Simulation summary

Q: What does DFT-PBEsol give for wurtzite CdS (space group P63mc, no. 186)?
A: The elastic constant C33 is 96.37 GPa, the elastic constant C44 is 15.18 GPa, the Poisson's ratio (Hill average) is 0.371, the longitudinal speed of sound in a polycrystal is 4.190 km/s, the transverse speed of sound in a polycrystal is 1.895 km/s and the elastic Debye temperature is 218.7 K.
Measurements on it find a C33 of 93.6 GPa, a C44 of 14.7 GPa (hexagonal, single crystal, 293 K, ultrasonic), a Poisson's ratio of 0.38 (hexagonal, polycrystal, 293 K), a longitudinal speed of sound of 4.5 km/s (single crystal, 300 K, piezoelectrically active mode), a transverse speed of sound of 1800 m/s (hexagonal, point group 6mm, single crystal, shear mode) and a Debye temperature of 215 K (wurtzite, calorimetric, low-temperature limit).